Computed values

Task: estimate the PBEsol result for Pb substituting for Al in K$_{2}$AlH$_{5}$ (P4/mmm) (sublattice concentration 1/4) (remark: doubtful: the moment doesn't fit the electron count, so bands are partly filled on this k-mesh).
Answer: net spin moment of the cell 0.556 μB and largest spin moment on one atom 0.060 μB

Q: What does PBEsol+SOC give for As substituting for O in rock-salt SrO (Fm-3m) (1 in 16) (remark: doubtful)?
A: The net spin moment of the cell is 0.980 μB.

Q: What does PBEsol give for W substituting for Ti in baddeleyite-type TiO$_{2}$ (P2$_{1}$/c) (sublattice concentration 1/8) (remark: doubtful: the moment doesn't fit the electron count, so bands are partly filled on this k-mesh)?
A: The net spin moment of the cell is 1.642 μB and the largest spin moment on one atom is 0.403 μB.

Q: What does r2SCAN give for Cr substituting for vanadium in TiVO$_{4}$ (Pca2$_{1}$) (dopant: Cr, 25%)?
A: The net spin moment of the cell is 5 μB and the largest spin moment on one atom is 2.466 μB.

Task: estimate the HSE06+D3(BJ) result for a neutral Te antisite on the S site (site 6 of 7) in Ti$_{2}$Mo$_{2}$S$_{7}$Te (P3m1) (cell size N$_{atoms}$ = 36) (remark: doubtful).
Answer: net spin moment of the cell 2.546 μB

Q: What does r2SCAN give for P substituting for S in GdTlS$_{2}$ (R$\bar{3}$m) (dopant: P, 25%) (remark: doubtful)?
A: The net spin moment of the cell is 14.05 μB and the largest spin moment on one atom is 7.017 μB.

Task: estimate the r²SCAN+rVV10 result for Co substituting for Ge in kesterite-type Cu$_{2}$ZnGeTe$_{4}$ (sublattice concentration 1/4) (remark: doubtful: the moment doesn't fit the electron count, so bands are partly filled on this k-mesh).
Answer: net spin moment of the cell 1.712 μB and largest spin moment on one atom 2.075 μB

Task: estimate the r²SCAN+rVV10 result for Cd substituting for Tl in Tl$_{2}$AlF$_{5}$ (Cmcm) (sublattice concentration 1/8).
Answer: net spin moment of the cell 1 μB and largest spin moment on one atom 0.235 μB

Q: What does r²SCAN+rVV10 give for N substituting for O (site 1 of 2) in Pb$_{2}$SeO$_{4}$F$_{2}$ (C2/c) (sublattice concentration 1/16)?
A: The net spin moment of the cell is 1 μB and the largest spin moment on one atom is 0.654 μB.

Q: What does PBEsol give for a neutral Sb monovacancy (next to 3 Al and 1 Ga) in Ga$_{2}$AlSb$_{3}$ (P6$_{3}$mc) (cell size N$_{atoms}$ = 36) (remark: doubtful)?
A: The net spin moment of the cell is 0.359 μB and the largest spin moment on one atom is 0.035 μB.

Task: estimate the r²SCAN+rVV10 result for Ni substituting for Cu in CuAu-ordered CuAlSe$_{2}$ (P$\bar{4}$m2) (sublattice concentration 1/8).
Answer: net spin moment of the cell 1 μB and largest spin moment on one atom 0.657 μB

Task: estimate the r2SCAN result for P substituting for O in H$_{2}$MnOCl$_{2}$ (Pnma) (dopant: P, 25%) (remark: doubtful: the moment doesn't fit the electron count, so bands are partly filled on this k-mesh).
Answer: net spin moment of the cell 20.2 μB and largest spin moment on one atom 4.516 μB

Q: What does r2SCAN give for a neutral Bi vacancy (site 2 of 2) in Cs3RbAg2Bi2 (Pm) (32-atom cell)?
A: The net spin moment of the cell is 1 μB and the largest spin moment on one atom is 0.047 μB.

Task: estimate the LMBJ result for Mg substituting for W in WAlO$_{4}$ (C2/m) (dopant: Mg, 25%).
Answer: net spin moment of the cell 0.000 μB and largest spin moment on one atom 0.000 μB

Q: What does r2SCAN give for Zn substituting for Al in double perovskite Sr2AlTaO6 (Fm-3m) (1 in 4) (remark: doubtful)?
A: The net spin moment of the cell is 1 μB.

Q: What does PBEsol give for As substituting for O (4-fold site) in MgVO$_{3}$ (Cmcm) (sublattice concentration 1/18)?
A: The net spin moment of the cell is 5 μB and the largest spin moment on one atom is 0.746 μB.

Q: What does r²SCAN+rVV10 give for La substituting for Zr in Sr2ZrPbO6 (P21/c) (1 in 4)?
A: The net spin moment of the cell is 1 μB and the largest spin moment on one atom is 0.131 μB.

Q: What does WC give for a neutral Li antisite on the Cd site in RbLiCdS$_{2}$ (I$\bar{4}$m2) (cell size N$_{atoms}$ = 25) (remark: doubtful)?
A: The net spin moment of the cell is 0.000 μB and the largest spin moment on one atom is 0.000 μB.

Q: What does r2SCAN give for a neutral Na vacancy (site 1 of 3) in Na2SO3 (P-3) (36-atom cell)?
A: The net spin moment of the cell is 1 μB and the largest spin moment on one atom is 0.034 μB.

Q: What does r2SCAN give for Zn substituting for Rh in Mn2Ir9Rh (P4/mmm) (1 in 4) (remark: doubtful)?
A: The net spin moment of the cell is 19.31 μB.

Q: What does PBEsol give for neutral H in an interstitial position in Ba$_{4}$MnTaO$_{8}$ (Cmmm) (cell size N$_{atoms}$ = 28)?
A: The net spin moment of the cell is 8.999 μB and the largest spin moment on one atom is 4.235 μB.

Task: estimate the PBEsol result for a neutral Sr antisite on the La site (site 2 of 4) in Sr$_{3}$La$_{4}$O$_{9}$ (R3) (cell size N$_{atoms}$ = 32).
Answer: net spin moment of the cell 0.901 μB and largest spin moment on one atom 0.116 μB

Q: What does AM05 give for a neutral F monovacancy in BiSF (P6$_{3}$mc) (cell size N$_{atoms}$ = 24) (remark: doubtful)?
A: The net spin moment of the cell is 0.111 μB and the largest spin moment on one atom is 0.020 μB.

Task: estimate the EV93 result for Pd substituting for Sc (site 1 of 2) in Sc$_{2}$S$_{3}$ (Fddd) (sublattice concentration 1/16).
Answer: net spin moment of the cell 0.997 μB and largest spin moment on one atom 0.396 μB